DFT results

Al2O3 on InGaZn4O7 (both amorphous), Al atom (bonded to 5 O at 1.80 to 1.98 Å; 2.0 Å from the defect's centre; at the interface) at an O vacancy (charge +2; 0.1 Å into the amorphous Al2O3 from the interface) in a stack; HSE06 (remark: one small model of the interface; includes a wider rearrangement of the stack); q_Al (IAO, ground state): 1.24 e
amorphous Al2O3 on amorphous SiO2, Al atom (bonded to 4 O at 1.71 to 1.86 Å; 2.8 Å from the defect's centre; 0.7 Å into the amorphous Al2O3 from the interface) at an O vacancy (charge +2; 0.5 Å into the amorphous Al2O3 from the interface) in a stack; HSE06 (remark: one small model of the interface; includes a wider rearrangement of the stack); q_Al (IAO, ground state): 1.39 e